Simulation summary

vacuum-separated ZrO$_2$ (-111) slab containing 5 cation layers and constructed from the monoclinic structure (space group P21/c), double-sided H$_2$O adsorption, 4 per side per 44 Å² cell by LDA on r2SCAN+rVV10 geometries (remark: the same calculation in r2SCAN+rVV10 missed its lab check) => γ$_{surf}$ (mean of both faces, relative to the crystal and free H2O at 0 K) -0.8 J/m^2, ΔE per adsorbed H$_2$O with respect to the clean film (negative when adsorption is favored) -1.452 eV
unsupported (001) nanosheet comprising 6 cationic layers of t-HfO$_2$ (P42/nmc), indexed using lattice parameters 3.6, 3.6 and 5.2 Å, applied biaxial strain of +3%, nothing adsorbed, symmetry-restricted geometry by PBEsol on r2SCAN+rVV10 geometries (remark: not checked against measurements; keeps its phase only while its symmetry is held) => γ$_{surf}$ (mean of both faces, relative to the equally strained crystal) 1.4 J/m^2, total energy referenced to the zero-strain bulk monoclinic phase (space group P21/c) 645.8 meV per cation, absolute vacuum-level difference between the two surfaces 0.00 eV
vacuum-separated Hf$_{0.5}$Zr$_{0.5}$O$_2$ (100) slab containing 6 cation layers and constructed from the monoclinic structure (space group P21/c), alternating Hf and Zr planes, 2 O per surface per 27 Å² cell replaced by 2 F each by LDA on r2SCAN+rVV10 geometries (remark: not checked against measurements) => γ$_{surf}$ (mean of both faces, relative to the crystal and free HF and H2O at 0 K) -0.9 J/m^2, E − E$_{ref}$ (ref.: bulk monoclinic P21/c with isolated HF and H$_2$O at 0 K) -245.4 meV per cation, total-energy change per oxygen atom of the bare film replaced by 2 F, with uptake of HF and release of H$_2$O (exothermic if negative) -2.378 eV, absolute vacuum-level difference between the two surfaces 0.00 eV